Calculated properties

baddeleyite-type HfO2, Nb_Hf-Ba_Hf associate by HSE06 (remark: the host may rearrange around Ba_Hf–Nb_Hf(+1)) => net spin moment (charge +1) 0 μB
wurtzite GaN, Cd_Ga-B_Ga associate by HSE06 => net spin moment (charge +1) 2 μB, net spin moment (charge 0) 1 μB, net spin moment (charge -1) 0 μB
monoclinic Ga2O3, F_O-C_O associate by HSE06 (remark: C_O–F_O(+6) may not be converged) => net spin moment (charge +6) 1 μB
diamond-cubic Ge (Fd-3m), Ga on Ge's site next to Ga on Ge's site by HSE06 (remark: Ga_Ge–Ga_Ge(-1) may not be converged) => net spin moment (charge -1) 1 μB